Q: What does r2SCAN+rVV10 give for gamma-copper monobromide (space group F-43m)?
A: The modulus of rigidity (G) is 11 GPa and the Young modulus is 30 GPa.

Q: What does r2SCAN+rVV10 give for wolframite-type scandium orthotantalate?
A: The modulus of rigidity (G) is 80.1 GPa and the Young modulus is 211 GPa.

Task: estimate the DFT (r2SCAN) result for Pd23SnSb12Te12 (space group R3).
Answer: modulus of rigidity (G) 25 GPa and Young modulus 71 GPa

Q: What does DFT (r2SCAN) give for Ba4CoRe2O12 (space group R-3m)?
A: The modulus of rigidity (G) is 51 GPa and the Young modulus is 131 GPa.